DFT results

When the (001) surface of Sr2ZnAl (space group Amm2) is calculated with r²SCAN (remark: on the first side of (001), next to Al, Sr and Zn), the energy of N2's fragments side by side in r2SCAN is -2.51 eV.